Simulation summary

Task: estimate the DFT (r2SCAN) result for the (112̄0) facet of Sc₂SnN in R3̄m (9.8 Å film).
Answer: density of states within about 0.2 eV of the Fermi level 0.482 states/eV per atom

Q: What does PBEsol+D4 give for a (001)-cut slab of Ca₂CdO₃ (about 10 Å thick ({110} on the underlying cubic axes), with Mg for the outermost Ca)?
A: The electron affinity is 3.4 eV.

Task: estimate the SOGGA result for the (001) surface of SrIrSi in P213 (9.7 Å film) (remark: doubtful: it includes the strain energy of another functional's geometry).
Answer: surface energy 1.1 J/m²

Task: estimate the DFT (r2SCAN) result for the (101̄0) facet of Nb₂NiAl₃ in P6₃/mmc (4.4 Å film).
Answer: work function 4.1 eV

Q: What does DFT (LDA) give for the (1 1 0) facet of NiB in I4₁/amd (4.1 Å film)?
A: The work function is 5.5 eV.

Q: What does DFT-PBEsol give for CdPd₁₇Te₁₂ in Amm2?
A: The density of states within about 0.4 eV of the Fermi level is 0.505 states/eV per atom.

Task: estimate the DFT (LDA) result for the (101̄0) facet of Sc₃NiGa₃Ge₂ in P6̄2m (17.2 Å film).
Answer: work function 3.6 eV

Task: estimate the MACE-MPA-0 (machine-learned potential) result for Cr3Si-type Ta₃Pt.
Answer: longitudinal speed of sound in a polycrystal 4.982 km/s, transverse speed of sound in a polycrystal 2.421 km/s and elastic Debye temperature 314.5 K

Q: What does DFT-PBEsol give for the (0 1 0) facet of BaAu₄As₂ in C2/m (13.2 Å film) (remark: doubtful: this method may have relaxed the cell to another structure than the given one)?
A: The surface energy is 0.8 J/m².

Q: What does r²SCAN+rVV10 give for the (1 1 0) facet of Cs₂NaFeCl₆ double perovskite (14.5 Å film)?
A: The ionization energy is 6.6 eV.

Q: What does DFT (r2SCAN) give for a neutral native F interstitial in Fr₂CuF₆ in Fm3̄m (36-atom cell) (remark: doubtful: the cells may differ in a second way, such as a distortion that only some of them made, so their differences needn't come from the stated change)?
A: The density of states within about 0.4 eV of the Fermi level is 0.321 states/eV per atom.

Task: estimate the hybrid DFT (HSE06) result for HfTi3C2N2 in R3m.
Answer: density of states within about 0.2 eV of the Fermi level 0.255 states/eV per atom

Q: What does hybrid DFT (HSE06) give for Ti₄VPd₃ in P4/mmm?
A: The computed band gap is 0.0 eV.

Task: estimate the M06 result for Zn₃Se₂Te in C222.
Answer: computed widest gap near the Fermi level 2.495 eV and computed gap between filled and empty levels 2.495 eV

Q: What does OFR2 give for Sr₂Ta₂O₇ in C2/m (remark: doubtful: it includes the strain energy of another functional's geometry)?
A: The formation energy is -3.0 eV per atom.

Task: estimate the PBEsol+SOC result for an I-on-S substitution (site 1 of 4) in SeS₂ in P1 (6.25% I).
Answer: net spin moment of the cell 0.996 μB, largest spin moment on one atom 0.325 μB and largest orbital moment on one atom, in size 0.008 μB